1. cubic Fe₆GaGe (space group Fm3̄m, no. 225): r2SCAN G 70 GPa, Young's modulus E 182 GPa